Calculated properties

We ran DFT (r2SCAN) on the Si–N complex (SiAl–NO) in rhombohedral perovskite LaAlO3 (charge +1, C1 symmetry, atom: the defect's N, with 1 Si, 1 Al and 3 La as neighbours) and found that its Einstein frequency along the stiffest axis (all other atoms fixed) is 653 1/cm, its second-highest vibrational wavenumber from the single-atom partial Hessian (all other atoms frozen) is 475 1/cm and its Einstein-oscillator wavenumber ν̃_E for one atom vibrating along its axis of smallest force constant in an otherwise rigid lattice is 394 1/cm.
We ran optB86b-vdW on r2SCAN geometries on interstitial Sb (Sb_i) diffusion in TaN (P-6m2, No. 187) (remark: not checked against measurements) and found that its migration barrier within the (001) plane is 4.72 eV, its upper bound on the migration barrier for three-dimensional diffusion is 6.06 eV, its formation energy of the highest transition state for Sb migration, referenced to bulk Sb is 18.98 eV, its E_int − E_min, with E_int for the true interstitial and E_min for the lowest-energy form, on a host site is 2.95 eV and its direct interstitial hopping barrier (no intermediate substitutional configuration) is 2.31 eV.